compound  symmetry  functional  DOS within ~0.2 eV of E_F [states/eV per atom]  Fermi-surface average of v_F [10⁵ m/s]
YC (yttrium monocarbide)  Cmcm, no. 63  rMS-RPBEl  0.412  5.040